DFT results

Formula, Symmetry, Method, Bulk modulus K [GPa]
ordered ZnBe2Se0.5S2.5, "Cm, #8", r²SCAN+rVV10, 89